DFT results

According to r2SCAN+U, TlVW$_{2}$O$_{8}$ (No. 164) has a mean Bader basin volume (Tl) of 28.4 Å³, a mean Bader basin volume (V) of 7.8 Å³, a mean Bader basin volume (W) of 12.0 Å³ and a mean Bader basin volume (O) of 17.6 Å³.

According to r2SCAN+rVV10, InSn$_{3}$Se$_{4}$ (No. 123) has a plasma frequency of 2.88 eV, a rms Fermi velocity of 7.15 ×10⁵ m/s, a resistivity times mean free path of 43.7 ×10⁻¹⁶ Ω m², a lowest plasma frequency of 2.06 eV, a highest plasma frequency of 3.21 eV and a resistivity times mean free path along best axis of 35.1 ×10⁻¹⁶ Ω m².

According to r²SCAN, Mg$_{2}$Ni$_{2}$Ge (No. 71) has a states at the Fermi level of 0.33 per eV per atom.

At the r²SCAN level, rock-salt mercury selenide shows a permittivity at 633 nm (ε1) of 17 and a permittivity at 633 nm (ε2) of 6.1.

According to r2SCAN+rVV10, Sn$_{2}$P$_{2}$O$_{7}$ (stannous pyrophosphate) (No. 2) has a shear modulus of 15.6 GPa, a Young's modulus of 36.1 GPa, a Poisson ratio of 0.16, a density of 4.05 g/cm³, a hydrostatic bulk modulus of 16.4 GPa and a universal anisotropy index of 3.4. In experiments on Sn2P2O7 (phase not stated), the density is 4.009 g/cm³ (amorphous powder).

At the r²SCAN level, BaDy$_{2}$PdO$_{5}$ (No. 127) shows a mean Bader basin volume (Ba) of 22.0 Å³, a mean Bader basin volume (Dy) of 12.8 Å³, a mean Bader basin volume (Pd) of 15.8 Å³ and a mean Bader basin volume (O) of 12.2 Å³.

At the r2SCAN+rVV10 level, Ag5Si2Te7 (C2) shows a plasma frequency of 1.45 eV, a rms Fermi velocity of 2.31 ×10⁵ m/s, a resistivity times mean free path of 59.5 ×10⁻¹⁶ Ω m², a lowest plasma frequency of 1.07 eV, a highest plasma frequency of 1.64 eV and a resistivity times mean free path along best axis of 43.5 ×10⁻¹⁶ Ω m².

At the r²SCAN level, LaRhPtIn (P-6m2) shows an electrons per atom (filled shells, Pt 5d) of 9.0, a band centre from the Fermi level (filled shells, Pt 5d) of -3.09 eV, an electrons per atom (filled shells, In 5s) of 1.2, a band centre from the Fermi level (filled shells, In 5s) of -6.13 eV, an electrons per atom (filled shells, In 5p) of 2.0 and a band centre from the Fermi level (filled shells, In 5p) of -3.06 eV.